At the ωB97M-V//r2SCAN+rVV10 level, adsorbed PH3 on alpha-cristobalite SiO2(101), 4.9 single SiOH/nm² (intact molecule, surface coverage 0.61 nm^-2) (remark: the same calculation in r2SCAN+rVV10 missed its lab check) shows an adsorption energy (negative if bound) of -0.32 eV.
According to HSE06 on r2SCAN geometries, an H atom (neighbours Zn at 1.71 Å (which has 3 O), In at 1.91 Å (4 O); nearest O at 2.50 and 2.57 Å) at an O vacancy holding one H (charge 0; as H on metal; the missing O was bonded to 3 In and 1 Zn; nearest metals In at 2.1 Å, Zn at 2.3 Å, In at 2.5 Å, In at 2.8 Å and Ga at 3.0 Å) in amorphous InGaZnO4 (remark: not checked against measurements; a learned potential made the glass; this form is never the stable one in HSE06) has an isotropic ¹H HFCC of 3.8 MHz, a principal ¹H hyperfine coupling constant of least magnitude of 3.0 MHz, a principal value of A(¹H) with the second-largest magnitude of 3.2 MHz and a ¹H HFCC (largest-magnitude principal component) of 5.1 MHz.
At the HSE06 on r2SCAN+rVV10 geometries level, layered hexagonal (held flat) AlN with Y on 41.7% of the cation sites (stress-free, one quasi-random Al28Y20N48 cell) (remark: this method missed its lab check) shows a calculated energy band gap (counting any defect levels) of 2.40 eV.
At the HSE06 on r2SCAN geometries (VASP) level, C on Si's site at the triple Shockley stacking fault (5,3) on (0001) in hexagonal SiC in P6_3mc (4H polytype, Zhdanov stacking sequence running towards the silicon face, in the 0 charge state) (remark: not checked against measurements) shows a ΔE_seg = E(site nearest fault plane) − E(bulk cubic site) of 0.019 eV and a segregation energy at the most favorable site near the fault (relative to the bulk cubic site, negative if bound) of -0.010 eV.
At the PBE0-D3(BJ)//ωB97X-D3(BJ) level, the gas-phase dissociation InMe3(NCMe) → InMe2(NCMe) + CH3 (NCMe: acetonitrile) (remark: not checked against measurements) shows a BDE(0 K) of 2.70 eV.
At the transition-state theory on r2SCAN+rVV10 (no better than guessing on published processes) level, the initial uptake of MoO2Cl2 after the inhibitor acetylacetone (enol) (100 Pa; a layer with a one-molecule gap in each cell wherever it stays) on bare Ru(0001) vs. a-HfO2 (6.7 OH/nm²) (under 10 Pa of precursor) (remark: this method missed its lab check on sticking probabilities; first steps on ideal surfaces, not a film's selectivity; one patch of a glass that a learned potential made; this approach missed its lab check on selectivity; uptake on HfO2 is rough; uptake on Ru(0001) may be too high) shows a decadic logarithm of the uptake rate ratio r(Ru(0001))/r(HfO2) at 250 °C of 0.0 and a decadic logarithm of the uptake rate ratio r(Ru(0001))/r(HfO2) at 400 °C of 0.1.
At the HSE06 (relaxed in HSE06) level, the N-for-O substitution in amorphous Ga-Zn oxide with 1 Ga to every 5 Zn (E_F at the CBM, chemical potentials referenced to ½N2 and ½O2) (remark: a learned potential made the glass; not checked against measurements, and a related check on crystals missed) shows a σ of the defect formation energy E^f over all sampled sites for q = +1 of 0.58 eV, a σ of the defect formation energy E^f over all sampled sites for q = 0 of 0.17 eV and a σ of the defect formation energy E^f over all sampled sites for q = -1 of 0.28 eV.
At the ωB97X-D3(BJ) level, Ta(CH3)3Cl2 + SiH2Cl2 → Ta(CH3)2Cl3 + SiH2ClCH3 (gas-phase ligand exchange) shows a change in entropy from reactants to products at 298 K and 1 bar of 4.4 J/(mol K) and a ZPE correction to ΔH_rxn of 4.2 kJ/mol.
At the DFT-PBEsol level, a-Pt2Si (melt-quench model) (remark: even the perfect host changes shape in PBEsol, so it may not keep this structure; a learned potential made the glass) shows a mass density (ρ_m) of 15.3 g/cm³ and a volume change from the I4/mmm crystal with as many atoms (uncertain by 0.5 points or more) of -0.5 %.
According to ωB97M-V/SMD//B3LYP-D4, Si-O bond breaking by HF(aq) plus H3O⁺(aq) in SiO2 modeled as a SiF3-OSiF3 cluster (with 3 extra waters treated explicitly, 1 mol L⁻¹ preassembled etchant, via an associative path other than the lowest path identified) (remark: this method missed its lab check) has a Gibbs energy of activation at 25 °C taken as the largest increase from the reactants or any preceding minimum of 47.1 kJ/mol.
At the optB88-vdW//rev-vdW-DF2 level, the reaction Ir(CH2CHCHCH2)(Cp)* → Ir(CH2CHCHCH2)* + (Cp)* on Ir(111) (remark: the same calculation in rev-vdW-DF2 missed its lab check; the saddle is mainly another motion than the bond's breaking) shows an activation barrier relative to the adsorbed reactant of 0.80 eV and a TS energy vs. gas-phase reactant of -0.26 eV.
According to r2SCAN+rVV10, the reaction Si-Si + H2O → Si-OH + H-Si of one molecule with one Si-Si bond in amorphous Si:H at 10 at.% H concentration (cell composition H12Si108) (at one 2.37 Å bond picked as typical, with the attacked Si bonded to 4 Si, and the leaving Si to 4 Si at angles of 90°, 96° and 116° to the bond, at the transition state) (remark: a learned potential made the glass; the highest of 2 saddles; a higher saddle may lie on the way) has a q_Bader(attacked Si) of 0.44 e, a q_Bader(leaving Si) of -0.27 e, a Bader charge of the oxygen from the molecule of -1.39 e and a Bader charge on the transferred H atom of 0.59 e.
According to HSE06 on r2SCAN geometries, an O atom (bonded to 3 In and 1 Zn; 3.19 Å from the defect) at an O vacancy (charge +2; the missing O was bonded to 2 In, 1 Ga and 1 Zn; nearest metals Zn at 2.1 Å, In at 2.5 Å, In at 2.5 Å, Ga at 2.7 Å and In at 3.5 Å) in amorphous multicomponent oxide with In, Ga and Zn cations in a mole ratio of 3:1:1 (remark: such values missed their lab check; a learned potential made the glass; includes a lasting rearrangement of the glass) has a ¹⁷O quadrupole coupling constant (C_Q) of -2.56 MHz.
According to PBE0-D3(BJ)//ωB97X-D3(BJ), gaseous CdI2 (name: cadmium diiodide) (remark: not checked against measurements) has an adiabatic ionization potential of 9.23 eV and an adiabatic electron affinity (EA_a) of 1.66 eV.
At the HSE06 on r2SCAN geometries level, the intrinsic stacking fault on (111) in AlAs in F-43m (under 2% tensile biaxial strain in the plane) (remark: not checked against measurements) shows a planar fault energy of 32.2 mJ/m².
At the hybrid DFT (HSE06) level, tetragonal P42/nmc ZrO2 with Al substituting 6.25% of the cation sites and F substituting 3.12% of the anion sites (relaxed lattice parameters and positions (zero stress), one Zr30Al2O62F2 SQS, no configurational averaging) (remark: not checked against measurements) shows a calculated energy band gap (counting any defect levels) of 5.80 eV.